compound & case & method & remark & result \\
\hline
N$_{2}$ adsorbed on GaN(0001) with OH on 3/4 of the top Ga atoms and H$_{2}$O on the remaining 1/4 & associative (non-dissociative) adsorption at 0.95 nm⁻² & r2SCAN+rVV10 & the slab has an unscreened polarization field; the surface is metastable, as it has a lower form & E$_{def}$(surface) 0.01 eV; adsorbate deformation energy 0.00 eV; adsorbate-surface interaction energy E$_{int}$ at the adsorbed geometry -0.14 eV; adsorption energy contribution from nonlocal vdW correlation -0.08 eV; adsorption ΔZPE 0.02 eV; highest adsorbate harmonic frequency 2428 1/cm \\
EtSH adsorbed on GaAs(100)-(2×2), ending in As-S pairs & associative (non-dissociative) adsorption at 0.78 nm⁻² & r2SCAN+rVV10 & - & E$_{def}$(surface) 0.12 eV; adsorbate deformation energy 0.01 eV; adsorbate-surface interaction energy E$_{int}$ at the adsorbed geometry -0.75 eV; adsorption energy contribution from nonlocal vdW correlation -0.30 eV \\
SiF$_{4}$ adsorbed on the bare (111) facet of Pd & associative (non-dissociative) adsorption at 0.95 nm⁻² & r2SCAN+rVV10 & - & E$_{def}$(surface) 0.00 eV; adsorbate deformation energy 0.00 eV; adsorbate-surface interaction energy E$_{int}$ at the adsorbed geometry -0.38 eV; adsorption energy contribution from nonlocal vdW correlation -0.24 eV; adsorption ΔZPE 0.01 eV; highest adsorbate harmonic frequency 1019 1/cm \\
CoCp(CO)2 adsorbed on hydroxylated wurtzite ZnO(10-10), with 3.0 terminal OH, 3.0 bridging OH and 3.0 H2O per nm² & associative (non-dissociative) adsorption at 0.75 nm⁻² & r2SCAN+rVV10 & - & E$_{def}$(surface) 0.02 eV; adsorbate deformation energy 0.00 eV; adsorbate-surface interaction energy E$_{int}$ at the adsorbed geometry -0.64 eV; adsorption energy contribution from nonlocal vdW correlation -0.37 eV \\
EtOH adsorbed on α-cristobalite SiO2(101) with 4.9 Cl per nm² & associative (non-dissociative) adsorption at 0.61 nm⁻² & r2SCAN+rVV10 & - & E$_{def}$(surface) 0.07 eV; adsorbate deformation energy 0.00 eV; adsorbate-surface interaction energy E$_{int}$ at the adsorbed geometry -0.54 eV; adsorption energy contribution from nonlocal vdW correlation -0.25 eV \\
CoCp(CO)2 adsorbed on a free monolayer of MoS2, with one top S in 16 missing & associative (non-dissociative) adsorption at 0.72 nm⁻² & r2SCAN+rVV10 & at best metastable, as a reacted form is lower in r2SCAN+rVV10 & E$_{def}$(surface) 0.00 eV; adsorbate deformation energy 0.00 eV; adsorbate-surface interaction energy E$_{int}$ at the adsorbed geometry -0.60 eV; adsorption energy contribution from nonlocal vdW correlation -0.43 eV \\
SiMe3Cl adsorbed on fluorinated α-Al2O3(1-102), with 8.2 terminal F and 8.2 bridging F per nm² & coverage 0.82 per nm², intact & r2SCAN+rVV10 & the surface is metastable, as it has a lower form; a bond of the surface opens & E$_{def}$(surface) 1.01 eV; adsorbate deformation energy 0.22 eV; adsorbate-surface interaction energy E$_{int}$ at the adsorbed geometry -2.45 eV; adsorption energy contribution from nonlocal vdW correlation -0.31 eV \\
AlEt3 adsorbed on Si(100)-(2×1), with one NH2 and one H on each dimer, and every NH2 on the same side of the row & associative (non-dissociative) adsorption at 0.85 nm⁻² & r2SCAN+rVV10 & - & E$_{def}$(surface) 0.24 eV; adsorbate deformation energy 0.38 eV; adsorbate-surface interaction energy E$_{int}$ at the adsorbed geometry -2.10 eV; adsorption energy contribution from nonlocal vdW correlation -0.46 eV \\